Q: What does DFT-PBEsol give for Zn(V) (site 3 of 3) in BaV3O8 (P21/m) (1 in 12)?
A: The calculated maximum gap around the Fermi energy is 0.748 eV and the calculated gap between the highest occupied and lowest unoccupied levels is 0.032 eV.

Task: estimate the DFT-r2SCAN result for neutral V(O) (site 1 of 3) in Sr2CuP2O8 (C2/m) (26-atom cell) (remark: not the ground state).
Answer: calculated maximum gap around the Fermi energy 2.660 eV and calculated gap between the highest occupied and lowest unoccupied levels 0.930 eV